Simulation summary

Formula & System & Method & Remark & Result \\
\hline
GaN (10-10) surface, otherwise clean & reaction Cl* + H* → HCl(g) (recombinative desorption) at two bonded surface atoms (Ga-Cl and N-H), periodic surface cell, 1.32 nm² & rev-vdW-DF2//r²SCAN+rVV10 & not checked against measurements & net reaction energy to the desorbed, separated products 2.89 eV \\
dissociation of adsorbed SiHF into adsorbed SiH and F on the Co/Si-terminated CoSi(100) surface & - & RPBE//rev-vdW-DF2 & not checked against measurements & ΔE of reaction with adsorbates at infinite separation 0.31 eV \\
reaction Ru(CH3)(Cp)* → Ru(Cp)* + CH3* on Ru(0001) & - & optB88-vdW//rev-vdW-DF2 & this method puts whole depositions too far uphill & ΔE of reaction with adsorbates at infinite separation -0.52 eV \\
the reaction Mo((CH3)3CN)(NH)* → Mo(NH)* + (CH3)3CN* on Mo/N-terminated β-Mo2N(001) & - & RPBE//rev-vdW-DF2 & this method puts whole depositions too far uphill; the program warned about an electronic state & ΔE of reaction with adsorbates at infinite separation 1.37 eV \\
clean Si(001)-2×1 & reaction AsH2C(CH3)3(g) → AsHC(CH3)3* + H* (dissociative adsorption) at neighbouring atoms of two dimers in one row (bare Si and bare Si), 2.36 nm² cell & r²SCAN+rVV10 & not checked against measurements; the path was followed in a higher electronic state & energy change on going from the separated reactants to the product -2.48 eV \\
reaction CHCHC* → C2H2* + C* on Ni/Si-terminated NiSi(010) (axes b < a < c) & - & optB88-vdW//rev-vdW-DF2 & not checked against measurements & ΔE of reaction with adsorbates at infinite separation 0.47 eV \\
loss of one Cl atom from adsorbed AlHCl to the surface, forming AlH* and Cl*, on Al-terminated Al$_{3}$Ta(110) & - & r²SCAN+rVV10//rev-vdW-DF2 & this method puts whole depositions too far uphill & ΔE of reaction with adsorbates at infinite separation 0.67 eV \\
hydrogenation of the surface acac ligand to Hacac* by CH$_{3}$CH$_{2}$OH*, leaving CH$_{3}$CH$_{2}$O*, on Co(0001) & Hacac: acetylacetone (enol), acac: acetylacetonate & r²SCAN+rVV10//rev-vdW-DF2 & not checked against measurements & ΔE of reaction with adsorbates at infinite separation -0.12 eV \\